Calculated properties

ZrNiAl-type SnPdLa, interstitial H (H(i)) by DFT (r2SCAN) → single-atom hydrogen binding energy in the host 0.34 eV, volume occupied by a single inserted H atom 3.6 Å3, total magnetic moment of the cell with one extra H atom relative to the pristine cell 0.78 Bohr magnetons
AlMg6Li2 in Fmmm, No. 69, interstitial H (H(i)) by DFT (r2SCAN) → single-atom hydrogen binding energy in the host -0.13 eV, volume occupied by a single inserted H atom 11.4 Å3, total magnetic moment of the cell with one extra H atom relative to the pristine cell 0.00 Bohr magnetons
Y4C7 in P21/c, No. 14, interstitial H (H(i)) by DFT (r2SCAN) (remark: may include the filling of a band) → single-atom hydrogen binding energy in the host 0.10 eV
Ti2SiC in P63/mmc, No. 194, interstitial H (H(i)) by DFT (PBEsol) → single-atom hydrogen binding energy in the host -0.21 eV, volume occupied by a single inserted H atom 0.8 Å3, total magnetic moment of the cell with one extra H atom relative to the pristine cell 0.00 Bohr magnetons
Hf3N in R-3c, interstitial H by DFT (r2SCAN) → single-atom hydrogen binding energy in the host 0.58 eV, volume occupied by a single inserted H atom 0.7 Å3, total magnetic moment of the cell with one extra H atom relative to the pristine cell 0.00 Bohr magnetons
Co7W in P-6m2, No. 187, interstitial H (H(i)) by DFT (r2SCAN) → single-atom hydrogen binding energy in the host -0.05 eV, volume occupied by a single inserted H atom 1.6 Å3, total magnetic moment of the cell with one extra H atom relative to the pristine cell -0.56 Bohr magnetons, net magnetic moment reduction caused by one added H atom 0.56 Bohr magnetons
Zr3Ge in P42/n, No. 86, interstitial H (H(i)) by DFT (r2SCAN) → single-atom hydrogen binding energy in the host 1.03 eV, volume occupied by a single inserted H atom 1.9 Å3, total magnetic moment of the cell with one extra H atom relative to the pristine cell 0.46 Bohr magnetons
Y2(CN2)3 in C2/m, interstitial H by DFT (r2SCAN) (remark: may include the filling of a band) → single-atom hydrogen binding energy in the host -1.71 eV
V3Ti2C4 in C2/m, No. 12, interstitial H (H(i)) by DFT (r2SCAN) → single-atom hydrogen binding energy in the host 0.54 eV, volume occupied by a single inserted H atom 0.3 Å3, total magnetic moment of the cell with one extra H atom relative to the pristine cell 0.00 Bohr magnetons
Be4MoTa in P-3m1, No. 164, interstitial H (H(i)) by DFT (r2SCAN) → single-atom hydrogen binding energy in the host -0.08 eV, volume occupied by a single inserted H atom 2.5 Å3, total magnetic moment of the cell with one extra H atom relative to the pristine cell 0.00 Bohr magnetons
In5Ni2Sc4 in Pbam, No. 55, interstitial H (H(i)) by DFT (r2SCAN) → single-atom hydrogen binding energy in the host 0.74 eV, volume occupied by a single inserted H atom 2.3 Å3, total magnetic moment of the cell with one extra H atom relative to the pristine cell 0.00 Bohr magnetons
Zn3Ni20B6 in Fm-3m, No. 225, interstitial H (H(i)) by DFT (r2SCAN) → single-atom hydrogen binding energy in the host -0.14 eV, volume occupied by a single inserted H atom 2.4 Å3, total magnetic moment of the cell with one extra H atom relative to the pristine cell 0.00 Bohr magnetons
Zn2HgMgSe4 in I-42m, No. 121, interstitial H (H(i)) by r²SCAN+rVV10 (remark: may include the filling of a band) → single-atom hydrogen binding energy in the host -1.92 eV
Zr7N8 in P-1, interstitial H by DFT (r2SCAN) (remark: in a cell of 15 atoms) → single-atom hydrogen binding energy in the host -0.43 eV, volume occupied by a single inserted H atom 1.6 Å3
ScHf5N6 in C2/m, interstitial H by DFT (r2SCAN) → single-atom hydrogen binding energy in the host -1.48 eV, volume occupied by a single inserted H atom 3.3 Å3, total magnetic moment of the cell with one extra H atom relative to the pristine cell 0.00 Bohr magnetons
V8C7 in P4332, interstitial H by DFT (r2SCAN) → single-atom hydrogen binding energy in the host 0.04 eV, volume occupied by a single inserted H atom 0.1 Å3, total magnetic moment of the cell with one extra H atom relative to the pristine cell 0.00 Bohr magnetons
NiGe64 in R-3m, No. 166, interstitial H (H(i)) by DFT (r2SCAN) → single-atom hydrogen binding energy in the host -0.79 eV, volume occupied by a single inserted H atom 4.3 Å3, total magnetic moment of the cell with one extra H atom relative to the pristine cell 1 Bohr magnetons
GaPtSr in P213, No. 198, interstitial H (H(i)) by DFT (r2SCAN) (remark: in a cell of 12 atoms) → single-atom hydrogen binding energy in the host 0.16 eV, volume occupied by a single inserted H atom 1.9 Å3
γ-Ni31Si12, interstitial H (H(i)) by DFT (r2SCAN) → single-atom hydrogen binding energy in the host -0.32 eV, volume occupied by a single inserted H atom 3.0 Å3, total magnetic moment of the cell with one extra H atom relative to the pristine cell 0.00 Bohr magnetons
BaPd2As2 in I4/mmm, interstitial H by DFT (r2SCAN) → single-atom hydrogen binding energy in the host -0.27 eV, volume occupied by a single inserted H atom 2.3 Å3, total magnetic moment of the cell with one extra H atom relative to the pristine cell 0.00 Bohr magnetons
Sn4CoLa2 in Amm2, No. 38, interstitial H (H(i)) by DFT (r2SCAN) → single-atom hydrogen binding energy in the host 0.03 eV, volume occupied by a single inserted H atom -0.7 Å3, total magnetic moment of the cell with one extra H atom relative to the pristine cell 0.58 Bohr magnetons
TlCd2Pd5 in I4/mmm, No. 139, interstitial H (H(i)) by DFT (r2SCAN) → single-atom hydrogen binding energy in the host -0.05 eV, volume occupied by a single inserted H atom 3.1 Å3, total magnetic moment of the cell with one extra H atom relative to the pristine cell 0.00 Bohr magnetons
Sc3GaN in Pm-3m, interstitial H by DFT (r2SCAN) → single-atom hydrogen binding energy in the host -0.22 eV, volume occupied by a single inserted H atom 0.9 Å3, total magnetic moment of the cell with one extra H atom relative to the pristine cell 0.00 Bohr magnetons
Zr6ZnN4 in Cmcm, No. 63, interstitial H (H(i)) by DFT (r2SCAN) → single-atom hydrogen binding energy in the host 0.65 eV, volume occupied by a single inserted H atom 1.1 Å3, total magnetic moment of the cell with one extra H atom relative to the pristine cell 0.00 Bohr magnetons